{"formula": "TiAl3", "sg": "Pmm2", "xc": "DFT-PBEsol", "density [g/cm³]": 3.365, "mean distance to the nearest neighbour [Å]": 2.775, "lattice constant a [Å]": 2.775, "lattice constant b [Å]": 4.670, "lattice constant c [Å]": 4.905, "shortest distance from Al to another atom [Å]": 2.775, "measured": "TiAl3 (D0_22, I4/mmm): density = 3.369 g/cm³"}
{"formula": "trigonal Hg3Zn5Se8", "sg": "P3m1", "xc": "DFT-PBE", "density [g/cm³]": 6.189, "mean distance to the nearest neighbour [Å]": 2.524, "lattice constant a [Å]": 4.184, "lattice constant c [Å]": 27.61, "mean distance from the Se site to its 4 nearest neighbours [Å]": 2.575}